{"formula": "TiSi2", "sg": "Fddd", "case": "Ag on Ti's site, with a the shortest axis and c the longest", "xc": "PBEsol", "remark": "not checked against measurements", "E_f − E_f,min for Ag sites, Ti-rich limit bounded by zero native defect formation energy [eV]": 1.98, "E_f − E_f,min for Ag sites, Si-rich limit bounded by zero native defect formation energy [eV]": 0.00, "relative formation energy of Ag (most stable site = 0) at chemical potentials midway between the two limits [eV]": 0.00}
{"formula": "CoSi2", "sg": "Fm-3m", "case": "Ag interstitial (Ag_i)", "xc": "r2SCAN", "remark": "not checked against measurements; may not be converged with the cell's size", "E_f − E_f,min for Ag sites, Co-rich limit bounded by zero native defect formation energy [eV]": 0.82, "E_f − E_f,min for Ag sites, Si-rich limit bounded by zero native defect formation energy [eV]": 1.75, "relative formation energy of Ag (most stable site = 0) at chemical potentials midway between the two limits [eV]": 1.28}